{"compound": "PbTiF6", "space_group": "Fm-3m", "method": "r²SCAN+U", "formation energy [eV/atom]": -3.24}
{"compound": "Ca2Pt3Si5", "space_group": "Ibam", "method": "r2SCAN", "formation energy [eV/atom]": -0.88}
{"compound": "LiBO2", "space_group": "C222", "method": "r2SCAN", "formation energy [eV/atom]": -2.48, "experimental value": "LiBO2 (P21/c): formation enthalpy -1032.2 kJ/mol (298.15 K)"}
{"compound": "GaMoF4", "space_group": "I4_1md", "method": "r²SCAN+U", "formation energy [eV/atom]": -2.31}